Computed values

Formula & Symmetry & Method & Remark & E_mix (ref. Na2CdSnTe4 and Li2CdSnTe4, both I-4) [meV/atom] \\
\hline
NaLiCdSnTe4 & I-4 & SOGGA11 & doubtful: the cell and its end members may not have kept one structure & 3.226 \\